DFT results

Compound, Symmetry, Functional, Quadrupole coupling size (In) [MHz], Highest NQR line (In) [MHz], Field gradient Vzz (Sb) [×10²¹ V/m²], Field gradient's asymmetry (Sb), Quadrupole coupling size (Sb) [MHz], Highest NQR line (Sb) [MHz]
Cs4InSbBr12, P4/mmm, r2SCAN+rVV10, 45.0, 7.49, -1.36, 0.00, 17.8, 5.35